Formula  Space group  Method  Result
monoclinic BaSeF  C2/m  r2SCAN+rVV10  occupation n_5p per Ba atom 6.0; occupied Ba 5p band center relative to the valence band maximum -12.01 eV; occupation n_4p per Se atom 4.7; occupied Se 4p band center relative to the valence band maximum -1.80 eV; occupation n_2p per F atom 5.7; occupied F 2p band center relative to the valence band maximum -4.49 eV
orthorhombic C₈H₇N₃S₂  P2₁2₁2₁  r2SCAN+rVV10  occupation n_2p per C atom 2.5; occupied C 2p band center relative to the valence band maximum -5.57 eV; occupation n_1s per H atom 0.6; occupied H 1s band center relative to the valence band maximum -7.04 eV; occupation n_2p per N atom 3.6; occupied N 2p band center relative to the valence band maximum -6.34 eV
rhombohedral Li₄Y₃UTe₈  R3̄m  r2SCAN+rVV10  occupation n_4d per Y atom 1.8; occupation n_6d per U atom 2.1; occupation n_5f per U atom 3.2; occupied U 5f band center relative to the valence band maximum -0.14 eV; occupation n_5s per Te atom 1.7; occupied Te 5s band center relative to the valence band maximum -11.37 eV
hexagonal Ti₅Sb₃P  P6₃/mcm  DFT-r2SCAN  occupation n_3p per P atom 3.7; normalized first moment of the occupied P 3p projected density of states about EF -4.68 eV
orthorhombic Y₃ZnC₃  Pmma  r2SCAN+rVV10  occupation n_4d per Y atom 2.0; normalized first moment of the occupied Y 4d projected density of states about EF -2.61 eV; occupation n_3d per Zn atom 9.9; normalized first moment of the occupied Zn 3d projected density of states about EF -6.94 eV; occupation n_2p per C atom 3.2; normalized first moment of the occupied C 2p projected density of states about EF -3.63 eV
monoclinic Na₂Pb₃PuSe₆  C2/m  r2SCAN+rVV10  occupation n_4p per Se atom 4.6; occupied Se 4p band center relative to the valence band maximum -1.98 eV
hexagonal Mg₃Ni₂Ir₃B  P6̄2m  DFT-r2SCAN  occupation n_3d per Ni atom 9.0; normalized first moment of the occupied Ni 3d projected density of states about EF -1.77 eV; occupation n_5d per Ir atom 8.3; normalized first moment of the occupied Ir 5d projected density of states about EF -2.87 eV; occupation n_2p per B atom 2.7; normalized first moment of the occupied B 2p projected density of states about EF -4.97 eV
MoHC2O3Cl6  P-1  r2SCAN+U+rVV10  occupation n_4d per Mo atom 3.8; occupied Mo 4d band center relative to the valence band maximum -3.80 eV; occupation n_1s per H atom 0.3; occupied H 1s band center relative to the valence band maximum -7.53 eV; occupation n_2p per C atom 1.7; occupied C 2p band center relative to the valence band maximum -6.09 eV
orthorhombic SrSbF₅  Pbcm  DFT-r2SCAN  occupation n_5s per Sb atom 1.6; occupied Sb 5s band center relative to the valence band maximum -4.99 eV; occupation n_5p per Sb atom 1.2; occupied Sb 5p band center relative to the valence band maximum -3.66 eV; occupation n_2p per F atom 5.7; occupied F 2p band center relative to the valence band maximum -3.24 eV
orthorhombic Y₂Ni₂Si₃  Cmcm  DFT-r2SCAN  occupation n_4d per Y atom 2.4; normalized first moment of the occupied Y 4d projected density of states about EF -2.81 eV; occupation n_3d per Ni atom 8.9; normalized first moment of the occupied Ni 3d projected density of states about EF -2.07 eV; occupation n_3p per Si atom 3.0; normalized first moment of the occupied Si 3p projected density of states about EF -3.37 eV
orthorhombic La₂Pt₈Sb  Amm2  DFT-r2SCAN  occupation n_5s per Sb atom 1.5; normalized first moment of the occupied Sb 5s projected density of states about EF -10.81 eV; occupation n_5p per Sb atom 3.3; normalized first moment of the occupied Sb 5p projected density of states about EF -4.63 eV
orthorhombic LaCuIn₄  Cmcm  DFT-r2SCAN  occupation n_5d per La atom 2.3; normalized first moment of the occupied La 5d projected density of states about EF -2.30 eV; occupation n_4f per La atom 0.2; normalized first moment of the occupied La 4f projected density of states about EF -1.23 eV; occupation n_3d per Cu atom 9.7; normalized first moment of the occupied Cu 3d projected density of states about EF -3.60 eV
CrMnAlB2  Amm2  DFT-r2SCAN  occupation n_3d per Cr atom 5.3; normalized first moment of the occupied Cr 3d projected density of states about EF -2.54 eV; occupation n_3d per Mn atom 5.9; normalized first moment of the occupied Mn 3d projected density of states about EF -2.65 eV; occupation n_3p per Al atom 2.1; normalized first moment of the occupied Al 3p projected density of states about EF -4.54 eV
monoclinic TiTa₂S₆  C2/m  r2SCAN+rVV10  occupation n_3d per Ti atom 2.7; normalized first moment of the occupied Ti 3d projected density of states about EF -3.45 eV; occupation n_5d per Ta atom 3.7; occupation n_3p per S atom 4.5; normalized first moment of the occupied S 3p projected density of states about EF -3.85 eV
HfZrCuSi4  Cmcm  DFT-r2SCAN  occupation n_3p per Si atom 2.8; normalized first moment of the occupied Si 3p projected density of states about EF -3.65 eV
cubic Mg₄P₆ON₁₂  I4̄3m  DFT-r2SCAN  occupation n_3p per P atom 1.4; occupied P 3p band center relative to the valence band maximum -6.50 eV; occupation n_2p per O atom 5.5; occupied O 2p band center relative to the valence band maximum -2.59 eV; occupation n_2p per N atom 4.5; occupied N 2p band center relative to the valence band maximum -3.23 eV